Formula; Space group; Theory; Remark; Energy of mixing ΔE_mix (reference states: InGa3As2Sb2 and InGa3P2Sb2, both in space group Cm) [meV/atom]
monoclinic ordered In0.25Ga0.75As0.25P0.25Sb0.5; Cm; DFT-HSE06; doubtful: it includes the strain energy of another functional's geometry; 9.223